Calculated properties

CuFeO(AsO4) (C2/c), transition: Néel | r²SCAN linear response | linear-response MFA antiferromagnetic transition temperature T_N: 315 K | Curie-Weiss temperature from linear response: -253 K | magnon velocity v_m calculated by the linear-response method: 21.3 km s⁻¹
Rb3(OH)3·2H2O (Pm) | HSE06 hybrid DFT | calculated band gap E_g: 5.6 eV
KLuMn2O6 (Cmmm) | r2SCAN meta-GGA | max. atomic moment: 2.36 Bohr magnetons | saturation magnetization: 0.00 T | E(lowest non-FM order) − E(FM): -83 meV per magnetic atom
LaCo4B (P6/mmm) | r2SCAN meta-GGA | calculated band gap E_g: 0.0 eV
yttrium chromate(VI) (R3) | r²SCAN+U | formation energy: -2.3 eV/atom
Na2NiOsO6 (P21/c) | r²SCAN+rVV10 | density: 6.19 g/cm^3 | E_hull (compound itself excluded from the hull): -1 meV/atom | energy of cohesion: 4.69 eV/atom
K4Te2(CO3) (P-6m2) | r2SCAN meta-GGA | magnetic moment: 0.0 μB per atom
TaFeSi (P-62m) | r2SCAN meta-GGA | density: 10.77 g/cm^3 | E_hull (compound itself excluded from the hull): 8 meV/atom | energy of cohesion: 6.28 eV/atom | N(E_F): 0.42 per eV per atom
Li2OsTaO6 (Pc) | r2SCAN meta-GGA | density: 7.86 g/cm^3 | energy of cohesion: 5.84 eV/atom
Sr2MnAlO5 (Pmc21) | r2SCAN meta-GGA | formation energy: -2.9 eV/atom
Hg3O (P42/ncm) | r²SCAN+rVV10 | magnetic moment: 0.0 μB per atom
NiF3 (C2/c) | r²SCAN+U | magnetic moment: 0.2 μB per atom
NiHfS2 (Pnma) | r2SCAN meta-GGA | bulk modulus: 111 GPa
EuBeSiS4 (I222) | r²SCAN+rVV10 | magnetic moment: 1.0 μB per atom
LiPt2Cu (P63/mmc) | r2SCAN meta-GGA | shear modulus G: 65 GPa | Young's modulus E: 171 GPa
PaBeGa (P63/mmc) | r2SCAN meta-GGA | bulk modulus: 116 GPa
potassium tetraperoxotantalate (I-42m) | r2SCAN meta-GGA | density: 3.93 g/cm^3 | E_hull (compound itself excluded from the hull): 122 meV/atom | energy of cohesion: 4.34 eV/atom
Eu3O3Br2 (P4/nmm) | DFT (PBE) | magnetic moment: 2.4 μB per atom
CsRbTe (Pnma) | r2SCAN meta-GGA | volume: 51 Å³/atom
manganese(II) phosphate (R-3m) | r²SCAN+U | magnetic moment: 0.0 μB per atom
CeReB2 (Pnma) | r2SCAN meta-GGA | bulk modulus: 207 GPa
Cu2PdCl6 (P-31m) | r2SCAN meta-GGA | max. atomic moment: 0.40 Bohr magnetons | saturation magnetization: 0.00 T | modulus of the electron spin polarization P(E_F): 98 %
zircon-type LuCrO4 | r²SCAN+U | formation energy: -2.8 eV/atom
TlRu2VO8 (C2) | r2SCAN meta-GGA | formation energy: -1.4 eV/atom